Q: What does DFT (LDA) give for CdHgZn2S4 (Cm) (at 6 GPa)?
A: The calculated band gap is 1.00 eV.

Q: What does HISS give for In3GaN3Sb (R3m, rhombohedral)?
A: The calculated band gap is 0.00 eV.

Task: estimate the DFT (r2SCAN) result for La7In (Fm-3m, cubic).
Answer: calculated band gap 0.00 eV

Task: estimate the WC result for PbLaKSeTe2 (Cmcm, orthorhombic) (with the lattice vectors of PbLaAgSeTe2).
Answer: calculated band gap 0.39 eV

Q: What does DFT-PBEsol give for Ga4NPAs2 (Amm2, orthorhombic)?
A: The calculated band gap is 0.00 eV.

Q: What does GW (G0W0 from r²SCAN) give for NaFeO6Cl (P312)?
A: The calculated band gap is 1.74 eV.

Q: What does hybrid DFT (HSE06) give for KSc2NbO6 (C2/m, monoclinic)?
A: The calculated band gap is 4.89 eV.

Q: What does hybrid DFT (HSE06) give for RhAl3S6 (R-3) (+1.6% uniaxial strain along [0001], other dimensions held)?
A: The calculated band gap is 2.01 eV.

Q: What does HSE12 give for Ba3Sr3P3ICl2 (Cm, monoclinic)?
A: The calculated band gap is 2.41 eV.

Q: What does DD-RSH-CAM give for SnO2 (tin dioxide) (Pbca, orthorhombic)?
A: The calculated band gap is 3.44 eV.
Measurements on SnO2 (P42/mnm) find a band gap of 3.6 eV (bulk).

Task: estimate the DFT (LDA) result for magnesium aluminate spinel (Fd-3m, cubic) (-1.6% (111) biaxial strain).
Answer: calculated band gap 5.49 eV

Task: estimate the GW (G0W0 from r²SCAN) result for Mg3Hg2Se5 (R3m, rhombohedral).
Answer: calculated band gap 1.37 eV

Q: What does WC give for RbTcF6 (Fm-3m, cubic) (+2% (110) biaxial strain)?
A: The calculated band gap is 0.00 eV.

Q: What does SCAN give for Sb3Al2N5 (I-4m2, tetragonal)?
A: The calculated band gap is 0.00 eV.

Q: What does SCAN give for PtZnIn (F-43m, cubic)?
A: The calculated band gap is 0.00 eV.

Task: estimate the hybrid DFT (HSE06) result for K2LuTlI6 (R3).
Answer: calculated band gap 4.09 eV

Task: estimate the vdW-DF result for LuCo4Au (F-43m).
Answer: calculated band gap 0.00 eV

Task: estimate the rMS-RPBEl result for Nb3CuN (Pm-3m) (on the lattice of Nb3AuN).
Answer: calculated band gap 0.00 eV

Q: What does DFT (LDA) give for MoAl (Cmcm, orthorhombic)?
A: The calculated band gap is 0.00 eV.

Task: estimate the hybrid DFT (HSE06) result for Ba4SeS2Te (Pmmm, orthorhombic).
Answer: calculated band gap 2.67 eV

Q: What does GLLB-SC give for Ca2HgF6 (Immm, orthorhombic) (+2.4% (001) biaxial strain)?
A: The calculated band gap is 6.03 eV.

Task: estimate the HISS+SOC result for Ac2PH2Br (P-3m1, trigonal).
Answer: calculated band gap 2.54 eV

Q: What does DFT (r2SCAN) give for Ag2Cu2Al5In3 (Fmm2, orthorhombic)?
A: The calculated band gap is 0.00 eV.

Task: estimate the HSE06+D3(BJ) result for white P (P-1).
Answer: calculated band gap 3.28 eV
Experimentally, P (P-1) has a band gap of 1.9 eV (fibrous red phosphorus).

Task: estimate the LDA (VWN) result for 2H-silicon carbide (P6_3mc, hexagonal) (uniaxial strain ε = -0.5% along [11-20]).
Answer: calculated band gap 2.11 eV
In the lab, unstrained SiC (2H, P63mc) shows a band gap of 3.2 eV.

Q: What does hybrid DFT (HSE06) give for Sr3SSe2 (P-3m1) (+0.5% uniaxial strain along [1-100])?
A: The calculated band gap is 3.14 eV.

Task: estimate the GW (G0W0 from PBE) result for sylvite (potassium chloride).
Answer: calculated band gap 8.23 eV
In experiments on KCl (Fm-3m), the band gap is 8.5 eV (NaCl type).

Task: estimate the hybrid DFT (HSE06) result for Hf2ZnN (Cmcm, orthorhombic).
Answer: calculated band gap 0.00 eV

Task: estimate the hybrid DFT (HSE06) result for Sc3InS (Pm-3m, cubic).
Answer: calculated band gap 0.00 eV

Task: estimate the HSE12+SOC result for Ti3Mo2 (I4/mmm, tetragonal).
Answer: calculated band gap 0.00 eV

Task: estimate the DFT-PBEsol result for Cu2GeS2Se (Imm2) (+0.5% biaxial strain in the (001) plane).
Answer: calculated band gap 0.00 eV

Q: What does HSE06+D3(BJ) give for HfSSe (P3m1, trigonal)?
A: The calculated band gap is 0.88 eV.